{"formula": "orthorhombic V16ON", "sg": "#65", "xc": "PET-OMAD-S (machine-learned potential)", "G_Hill [GPa]": 57.41, "Young's modulus (Voigt–Reuss–Hill average) [GPa]": 156.8, "maximum phonon frequency at Γ (simulation cell) [1/cm]": 710.7, "mixing enthalpy with respect to P42/mnm V8O and P42/mnm V8N [meV atom⁻¹]": -0.032, "VRH Poisson's ratio": 0.365, "longitudinal wave velocity of the polycrystalline aggregate [km/s]": 6.497}